First-principles data

We ran r2SCAN+rVV10 on PtIrTe₆ in R3̄ and found that its compression modulus is 80 GPa.
When Ba₄Ag₃Sn in Pmm2 is calculated with r2SCAN, the compression modulus is 24 GPa.
We ran r2SCAN on HoReB₄ in Pbam and found that its compression modulus is 244 GPa.
When MnSn₄Te₅ in I4 is calculated with r2SCAN+rVV10, the compression modulus is 42 GPa.